compound & space group & case & functional & remark & result \\
\hline
Mn5Si3-type Zr5Si3 & P63/mcm & - & rev-vdW-DF2 & - & minimum Si-Si distance 3.292 Å; minimum Si-Zr distance 2.728 Å; minimum Zr-Zr distance 2.777 Å \\
Σ99 (557)[1-10] symmetric tilt grain boundary in diamond-cubic Si & - & - & r2SCAN & a lower structure may exist; may depend on the cell's size & shortest Si-Si distance 2.29 Å \\
MoSi2 & I4/mmm & C11b structure, in compression along [100], other stresses relaxed & r2SCAN & past the first instability in r2SCAN & minimum Si–Si distance at maximum stress among atoms that are neighbors in the unstrained crystal 2.57 Å; max. Si-Si interatomic distance at max. stress (zero-strain neighbor list) 2.69 Å; shortest interatomic distance d(Mo–Si) at the highest stress for pairs that were neighbours before straining 2.56 Å; d_max(Mo–Si) at peak stress over pairs that are neighbors at zero strain 2.71 Å \\
the (313) twin boundary in C54 TiSi2 & - & with a the shortest axis and c the longest & r2SCAN & - & minimum Si-Si distance 2.32 Å; shortest Si–Ti interatomic distance 2.40 Å; minimum Ti-Ti distance 3.01 Å \\